## Fe2TaS3 (space group P21/m)
r²SCAN+rVV10 results
Fe 3d electron count per atom (filled states): 6.7
Fe 3d-band center vs. E_F (occupied states): -2.97 eV
Ta 5d electron count per atom (filled states): 4.0
S 3p electron count per atom (filled states): 4.6
S 3p-band center vs. E_F (occupied states): -4.58 eV

## C8H24AsGaSi2 (space group P-1)
r²SCAN+rVV10 results
Ga 4s electron count per atom (filled states): 0.9
mean energy of the filled gallium 4s states measured from the valence band edge: -5.55 eV
Ga 4p electron count per atom (filled states): 1.6
Si 3p electron count per atom (filled states): 2.0
C 2p electron count per atom (filled states): 3.7
mean energy of the filled carbon 2p states measured from the valence band edge: -4.17 eV

## Ag1 Ga3 Zn1 (space group Cmcm, #63)
DFT (r2SCAN) results
Ag 4d electron count per atom (filled states): 9.7
Ag 4d-band center vs. E_F (occupied states): -5.57 eV
Zn 3d electron count per atom (filled states): 9.9
Zn 3d-band center vs. E_F (occupied states): -7.99 eV
Ga 4s electron count per atom (filled states): 1.3
Ga 4s-band center vs. E_F (occupied states): -6.23 eV

## Sr5AgAu2 (space group I4/mcm)
DFT (r2SCAN) results
Ag 4d electron count per atom (filled states): 9.9
Ag 4d-band center vs. E_F (occupied states): -4.68 eV
Au 5d electron count per atom (filled states): 9.9
Au 5d-band center vs. E_F (occupied states): -4.81 eV

## Ge1 Lu2 O5 (space group Pnma, #62)
DFT (r2SCAN) results
Lu 5d electron count per atom (filled states): 1.1
mean energy of the filled lutetium 5d states measured from the valence band edge: -2.76 eV
Lu 4f electron count per atom (filled states): 14
mean energy of the filled lutetium 4f states measured from the valence band edge: -1.76 eV
Ge 4s electron count per atom (filled states): 0.6
mean energy of the filled germanium 4s states measured from the valence band edge: -7.28 eV

## Mn1 Ni3 Sc1 Zr1 (space group R3m, #160)
DFT (r2SCAN) results
Ni 3d electron count per atom (filled states): 8.8
Ni 3d-band center vs. E_F (occupied states): -2.34 eV

## Np₂CmO₆ (space group C2, #5)
r²SCAN+U results
per-atom curium 5f orbital population (occupied states): 7.1
centre of the filled Cm 5f band with respect to the valence band maximum: -1.42 eV
O 2p electron count per atom (filled states): 4.7
mean energy of the filled oxygen 2p states measured from the valence band edge: -3.45 eV

## GaSnO(BO3) (space group Pnma)
DFT (r2SCAN) results
Ga 4s electron count per atom (filled states): 0.5
mean energy of the filled gallium 4s states measured from the valence band edge: -7.36 eV
Ga 4p electron count per atom (filled states): 0.8
mean energy of the filled gallium 4p states measured from the valence band edge: -5.45 eV
Sn 5s electron count per atom (filled states): 1.6
mean energy of the filled tin 5s states measured from the valence band edge: -4.07 eV

## Ba3CuRu2O9 (space group C2/m)
r²SCAN+U results
Ba 5p electron count per atom (filled states): 5.9
mean energy of the filled barium 5p states measured from the valence band edge: -10.87 eV
Cu 3d electron count per atom (filled states): 9.1
mean energy of the filled copper 3d states measured from the valence band edge: -4.41 eV
Ru 4d electron count per atom (filled states): 5.6
mean energy of the filled ruthenium 4d states measured from the valence band edge: -4.26 eV

## Br9 Cu1 Mn2 Rb3 (space group P-3m1, #164)
r²SCAN+U+rVV10 results
Rb 4p electron count per atom (filled states): 6.0
Rb 4p-band center vs. E_F (occupied states): -10.21 eV
Cu 3d electron count per atom (filled states): 9.6
Cu 3d-band center vs. E_F (occupied states): -2.13 eV
Mn 3d electron count per atom (filled states): 5.2
Mn 3d-band center vs. E_F (occupied states): -4.13 eV

## Ir5 Mg1 V4 (space group P4/mmm, #123)
DFT (r2SCAN) results
V 3d electron count per atom (filled states): 3.8
V 3d-band center vs. E_F (occupied states): -2.45 eV
Ir 5d electron count per atom (filled states): 8.0
Ir 5d-band center vs. E_F (occupied states): -3.45 eV

## Ba2RhCuGa6 (space group R-3m)
DFT (r2SCAN) results
Ba 5p electron count per atom (filled states): 5.9
Ba 5p-band center vs. E_F (occupied states): -13.94 eV
Rh 4d electron count per atom (filled states): 8.4
Rh 4d-band center vs. E_F (occupied states): -2.86 eV
Cu 3d electron count per atom (filled states): 9.7
Cu 3d-band center vs. E_F (occupied states): -3.47 eV

## As1 Se1 Y1 (space group Pnma, #62)
DFT (r2SCAN) results
Y 4d electron count per atom (filled states): 1.9
As 4s electron count per atom (filled states): 1.7
As 4s-band center vs. E_F (occupied states): -10.81 eV
As 4p electron count per atom (filled states): 3.4
Se 4p electron count per atom (filled states): 4.7
Se 4p-band center vs. E_F (occupied states): -2.75 eV

## As2 Pd8 Zn3 (space group Cmmm, #65)
DFT (r2SCAN) results
As 4p electron count per atom (filled states): 3.5
As 4p-band center vs. E_F (occupied states): -4.73 eV

## NiRhZnSn (space group F-43m)
DFT (r2SCAN) results
Ni 3d electron count per atom (filled states): 9.0
Ni 3d-band center vs. E_F (occupied states): -1.89 eV
Rh 4d electron count per atom (filled states): 8.7
Rh 4d-band center vs. E_F (occupied states): -2.83 eV
Zn 3d electron count per atom (filled states): 10
Zn 3d-band center vs. E_F (occupied states): -7.71 eV

## Cu2 O10 Se2 Tl1 (space group C2/m, #12)
DFT (r2SCAN) results
Se 4p electron count per atom (filled states): 1.4
Se 4p-band center vs. E_F (occupied states): -6.18 eV
O 2p electron count per atom (filled states): 4.8
O 2p-band center vs. E_F (occupied states): -3.20 eV